DFT results

With harmonic transition-state theory on RPBE//rev-vdW-DF2, we obtain for the reaction Ru(EtCp)(dmpd)* → Ru(cyclo[C(CH2CH3)CCHCHCH])(dmpd)* + H* on Ru(10-15) precovered with 5.9 CO per nm² (1.69 nm² cell, dmpd: 2,4-dimethylpentadienyl) (remark: the barrier may be too high, as the path starts above the reactants' lowest state; any barrier to entering the layer is left out; may be too fast, as any rise to the separated fragments isn't counted) a base-10 logarithm of the reaction probability per incident gas molecule at 300 °C, if not blocked by the layer of -25.9.

Calculations on the reaction Rh(C2H4)2(acac)* → Rh(C2H4)2* + acac* on Rh(111) precovered with 10.2 O per nm² (1.57 nm² cell, acac: acetylacetonate) with harmonic transition-state theory on r2SCAN+rVV10//rev-vdW-DF2 (remark: the same calculation in rev-vdW-DF2 missed its lab check on clean surfaces' barriers; the energy of spin polarization is rev-vdW-DF2's; the slab's lower magnetic state isn't used; may be too fast, as any rise to the separated fragments isn't counted) yield a base-10 logarithm of the reaction probability per incident gas molecule at 300 °C, if not blocked by the layer of -6.0.

With harmonic transition-state theory on RPBE//rev-vdW-DF2, we obtain for the reaction AlH3(N(CH3)3)* → AlH2(N(CH3)3)* + H* on Al/Rh-terminated RhAl(110) precovered with 15.8 Al per nm² (1.01 nm² cell) (remark: the barrier may be too high, as the path starts above the reactants' lowest state; the surface itself rearranges; may be too fast, as any rise to the separated fragments isn't counted) a log10 of the probability of reaction per surface impingement from the gas at 300 °C of -5.5.

With harmonic transition-state theory on RPBE//rev-vdW-DF2, we obtain for Ni(iPr-amd)2* → Ni(CH₃CH(CH₂)NC(CH₃)NCH(CH₃)CH₃)(iPr-amd)* + H* on the mixed Al/Ni-terminated NiAl(110) surface bearing 4.9 C₂H₅ per nm² (1.64 nm² cell, iPr-amd: N,N'-diisopropylacetamidinate) (remark: the barrier may be too high, as the path starts above the reactants' lowest state; may be too fast, as any rise to the separated fragments isn't counted) a base-10 logarithm of the reaction probability per incident gas molecule at 300 °C, if not blocked by the layer of -42.5.

Calculations on the dissociation of adsorbed CoH(PF₃)₄ into adsorbed Co(PF₃)₄ and H on Co/Si-terminated CoSi(100) with 3.8 preadsorbed I atoms per nm² (1.56 nm² cell) with harmonic transition-state theory on r2SCAN+rVV10//rev-vdW-DF2 (remark: the same calculation in rev-vdW-DF2 missed its lab check on clean surfaces' barriers; the search may have missed a lower arrangement of the layer; any barrier to entering the layer is left out; the slab's lower magnetic state isn't used; may be too fast, as any rise to the separated fragments isn't counted) yield a base-10 logarithm of the reaction probability per incident gas molecule at 300 °C, if not blocked by the layer of -4.4.

With harmonic transition-state theory on rev-vdW-DF2, we obtain for the reaction MoCp2Cl2* → MoCpCl2* + (Cp)* on Mo(110) precovered with 6.8 Cl per nm² (1.75 nm² cell) (remark: this method missed its lab check on clean surfaces' barriers; the path may rise further; any barrier to entering the layer is left out; only an estimate, as no saddle converged; may be too fast, as any rise to the separated fragments isn't counted) a base-10 logarithm of the reaction probability per incident gas molecule at 300 °C, if not blocked by the layer of -4.4.

With harmonic transition-state theory on r2SCAN+rVV10//rev-vdW-DF2, we obtain for HI(ads) → H(ads) + I(ads) over Ir(111) at 2.9 nm⁻² PF₃ precoverage (1.03 nm² cell) (remark: the same calculation in rev-vdW-DF2 missed its lab check on clean surfaces' barriers; any barrier to entering the layer is left out; the saddle is mainly another motion than the bond's breaking) a base-10 logarithm of the reaction probability per incident gas molecule at 300 °C, if not blocked by the layer of 0.0.

Calculations on the reaction Ni(CH2CHCH2)(Cp)* → Ni(cyclo[CCHCHCHCH])(CH2CHCH2)* + H* on Si-terminated NiSi2(111) precovered with 5.2 CH2CHCH2 per nm² (1.15 nm² cell) with harmonic transition-state theory on optB88-vdW//rev-vdW-DF2 (remark: the same calculation in rev-vdW-DF2 missed its lab check on clean surfaces' barriers; the layer has a lower arrangement that the search missed; the saddle has no imaginary mode on a rigid slab; the surface itself rearranges; counts from the reactant's rearranged layer; the search may have missed a lower arrangement of the layer; a lower path may have been missed; may be too fast, as any rise to the separated fragments isn't counted) yield a base-10 logarithm of the reaction probability per incident gas molecule at 300 °C, if not blocked by the layer of -20.4.

Calculations on hydrogen loss from adsorbed SiH₃CH₃ (SiH₃CH₃* → SiH₂CH₃* + H*) on the Si-terminated C54-TiSi₂(111) slab carrying 1.7 preadsorbed C₆H₆/nm² (1.82 nm² cell) with harmonic transition-state theory on r2SCAN+rVV10//rev-vdW-DF2 (remark: the same calculation in rev-vdW-DF2 missed its lab check on clean surfaces' barriers; any barrier to entering the layer is left out) yield a base-10 logarithm of the reaction probability per incident gas molecule at 300 °C, if not blocked by the layer of -0.5.

With harmonic transition-state theory on optB88-vdW//rev-vdW-DF2, we obtain for the reaction Ru(acac)3* → Ru(CH3C(O)CC(CH3)O)(acac)2* + H* on Al-terminated RuAl(100) precovered with 1.9 CH3CH(CH2)CH3 per nm² (1.61 nm² cell, acac: acetylacetonate) (remark: the same calculation in rev-vdW-DF2 missed its lab check on clean surfaces' barriers; any barrier to entering the layer is left out; may be too fast, as any rise to the separated fragments isn't counted) a base-10 logarithm of the reaction probability per incident gas molecule at 300 °C, if not blocked by the layer of 0.0.

With harmonic transition-state theory on optB88-vdW//rev-vdW-DF2, we obtain for dissociation of adsorbed Al(CH₃)₂Cl into Al(CH₃)₂* and Cl* on Al-terminated Al₃Ti(110) bearing 3.6 CH₃CH(CH₃)O per nm² (1.4 nm² cell) (remark: the same calculation in rev-vdW-DF2 missed its lab check on clean surfaces' barriers; the saddle has no imaginary mode on a rigid slab; the layer rearranges into a higher form than its reference, and a lower one may exist; any barrier to entering the layer is left out; may be too fast, as any rise to the separated fragments isn't counted) a base-10 logarithm of the reaction probability per incident gas molecule at 300 °C, if not blocked by the layer of -1.5.

Calculations on the reaction Si3H8* → SiH3SiHSiH3* + H* on Si-terminated IrSi(011) (axes b < a < c) precovered with 4.4 PF3 per nm² (1.57 nm² cell) with harmonic transition-state theory on RPBE//rev-vdW-DF2 yield a base-10 logarithm of the reaction probability per incident gas molecule at 300 °C, if not blocked by the layer of -30.1.

With harmonic transition-state theory on optB88-vdW//rev-vdW-DF2, we obtain for the reaction SiH3Cl* → SiH3* + Cl* on Si-terminated CoSi2(111) precovered with 2.7 Me-amd per nm² (1.49 nm² cell, Me-amd: N,N'-dimethylacetamidinate) (remark: the same calculation in rev-vdW-DF2 missed its lab check on clean surfaces' barriers; the layer has a lower arrangement that the search missed; any barrier to entering the layer is left out; the saddle is mainly another motion than the bond's breaking) a base-10 logarithm of the reaction probability per incident gas molecule at 300 °C, if not blocked by the layer of -5.5.

Calculations on SiH₃N(CH₃)₂(ads) → SiH₂N(CH₃)₂(ads) + H(ads) on NbSi₂(101̄2) (Si termination, Si precoverage 13.7 nm⁻²) (1.53 nm² cell) with harmonic transition-state theory on rev-vdW-DF2 (remark: this method missed its lab check on clean surfaces' barriers; the layer has a lower arrangement that the search missed; the barrier may be too high, as the path starts above the reactants' lowest state; may be too fast, as any rise to the separated fragments isn't counted) yield a log10 of the probability of reaction per surface impingement from the gas at 300 °C of -4.5.

Calculations on the reaction Al(C2H5)3* → Al(C2H5)2* + C2H5* on Al-terminated γ-TiAl(110) precovered with 17.5 F per nm² (1.37 nm² cell) with harmonic transition-state theory on RPBE//rev-vdW-DF2 (remark: the layer has a lower arrangement that the search missed; the barrier may be too high, as the path starts above the reactants' lowest state; the surface itself rearranges; the search may have missed a lower arrangement of the layer; may include a further rebuilding of the surface; any barrier to entering the layer is left out; may be too fast, as any rise to the separated fragments isn't counted) yield a base-10 logarithm of the reaction probability per incident gas molecule at 300 °C, if not blocked by the layer of -14.2.

Calculations on the reaction AlH(CH3)2* → Al(CH3)2* + H* on Al/Sc-terminated Al3Sc(111) precovered with 5.2 I per nm² (1.16 nm² cell) with harmonic transition-state theory on r2SCAN+rVV10//rev-vdW-DF2 (remark: the same calculation in rev-vdW-DF2 missed its lab check on clean surfaces' barriers; any barrier to entering the layer is left out) yield a base-10 logarithm of the reaction probability per incident gas molecule at 300 °C, if not blocked by the layer of 0.0.

Calculations on the reaction SiCl4* → SiCl3* + Cl* on Si-terminated MnP-type RhSi(011) (axes b < a < c) precovered with 3.8 PF3 per nm² (1.58 nm² cell) with harmonic transition-state theory on RPBE//rev-vdW-DF2 (remark: may be too fast, as any rise to the separated fragments isn't counted) yield a base-10 logarithm of the reaction probability per incident gas molecule at 300 °C, if not blocked by the layer of -27.0.

With harmonic transition-state theory on RPBE//rev-vdW-DF2, we obtain for the reaction Ni(iPr-amd)2* → Ni(CH3CH(CH3)NC(CH2)NCH(CH3)CH3)(iPr-amd)* + H* on Ni/Si-terminated NiSi(111) precovered with 3.9 I per nm² (1.54 nm² cell, iPr-amd: N,N'-diisopropylacetamidinate) (remark: the barrier may be too high, as the path starts above the reactants' lowest state; may be too fast, as any rise to the separated fragments isn't counted) a base-10 logarithm of the reaction probability per incident gas molecule at 300 °C, if not blocked by the layer of -26.9.

With harmonic transition-state theory on RPBE//rev-vdW-DF2, we obtain for the reaction RuO4* → RuO3* + O* on Ru/Si-terminated CsCl-type RuSi(110) precovered with 16.5 Ru per nm² (0.97 nm² cell) (remark: the surface itself rearranges; the program warned about an electronic state; may be too fast, as any rise to the separated fragments isn't counted) a log10 of the probability of reaction per surface impingement from the gas at 300 °C of 0.0.

With harmonic transition-state theory on RPBE//rev-vdW-DF2, we obtain for SiH₄(ads) → SiH₃(ads) + H(ads) on WSi₂(112) (tetragonal, Si termination, W precoverage 18.5 nm⁻²) (1.24 nm² cell) (remark: the surface itself rearranges; the layer rearranges into a higher form than its reference, and a lower one may exist; the layer is metastable; only an estimate, as no saddle converged) a log10 of the probability of reaction per surface impingement from the gas at 300 °C of 0.0.